SrB4O7 (Pmn21): theory against experiment

### Formation energy
| source | value | notes |
|---|---|---|
| PBE | -2.595 eV/atom | calculated |
| PET-MAD (a learned potential that was trained on r2SCAN), at its own relaxed structure and not DFT's | -2.839 eV/atom | calculated |
| B3LYP | -2.815 eV/atom | calculated |
| HSE06 | -2.726 eV/atom | calculated |
| HSE06+D3 | -2.799 eV/atom | calculated |
| r2SCAN0 | -2.885 eV/atom | calculated |
| r2SCANh | -2.849 eV/atom | calculated |
| LDA | -2.999 eV/atom | calculated |
| r2SCAN+rVV10 | -2.882 eV/atom | calculated |
| PBE0 | -2.731 eV/atom | calculated |
| vdW-DF3-opt2 | -2.805 eV/atom | calculated |
| PET-OMATPES (a learned potential that was trained on r2SCAN), at its own relaxed structure and not DFT's | -2.817 eV/atom | calculated |
| PBEsol | -2.718 eV/atom | calculated |
| r2SCAN | -2.823 eV/atom | calculated |
| lab | -3332.6 kJ/mol, or -2.8783 eV/atom | formation enthalpy, orthorhombic, 298 K |